SiH3(NMe2) adsorbed on diamond(111), with one H on each top C atom, coverage 1.14 per nm², intact / r2SCAN+rVV10 / minimum nonbonded N(ads)···H(surf) distance: 2.79 Å